First-principles data

crystal & symmetry & method & result \\
\hline
RbPb3Cl7 & C2/m & r2SCAN+rVV10 shifted to the HSE06 gap & principal refractive index at 589 nm (axis inclined 7° to c) 2.05; index of refraction at 589 nm approximately perpendicular to the bc-plane 2.07; b-axis refractive index at 589 nm 2.15 \\
NaLiPb2Cl6 & R3 & r2SCAN+rVV10 shifted to the HSE06 gap & refractive index at 589 nm (E ⊥ c) 1.99; index of refraction along c at a wavelength of 589 nm 1.96 \\
KMgAlH6 & P312, #149 & r2SCAN shifted to the HSE06 gap & refractive index at 589 nm (E ⊥ c) 1.73; index of refraction along c at a wavelength of 589 nm 1.67 \\
BaPtO3 & P63cm & r2SCAN shifted to the HSE06 gap & refractive index at 589 nm (E ⊥ c) 2.14; index of refraction along c at a wavelength of 589 nm 2.46 \\
Cs2HgPb & Cmcm, #63 & r2SCAN shifted to the HSE06 gap+SOC & index of refraction along a at a wavelength of 589 nm 2.42; b-axis refractive index at 589 nm 3.16; index of refraction along c at a wavelength of 589 nm 2.71 \\
CsHg2PuCl8 & P-1, #2 & r2SCAN+rVV10 shifted to the HSE06 gap & refractive index for 589 nm light polarised at an angle of 26° to the a-axis 1.75; index of refraction at 35° to the b-axis for a wavelength of 589 nm 1.82; principal refractive index at 589 nm (axis inclined 17° to c) 1.91 \\
C23H16S & P-1, #2 & r2SCAN+rVV10 shifted to the HSE06 gap & index of refraction at 27° to the b-axis for a wavelength of 589 nm 1.66; RI at 589 nm (close to the ab-plane normal) 2.17; refractive index for 589 nm light polarised at an angle of 30° to the a-axis 2.36 \\
SrLaNiTaO6 & Cm, #8 & r2SCAN+U shifted to the HSE06 gap & index of refraction along c at a wavelength of 589 nm 2.13; b-axis refractive index at 589 nm 2.15; n(589 nm) for E ⊥ bc 2.18 \\